DFT results

2H-AlN, magnesium–yttrium complex (Mg_Al–Y_Al), charge +1, spin 1, about C1 symmetry, nucleus: Al with 4 N at 1.86 to 1.90 Å, 3.31 Å from the atom with the most spin by PBEsol on HSE06 geometries (remark: the isotropic part lacks core polarization) => isotropic ²⁷Al hyperfine coupling a -8.91 MHz, axial ²⁷Al hyperfine coupling b (A∥ = a + 2b) 0.22 MHz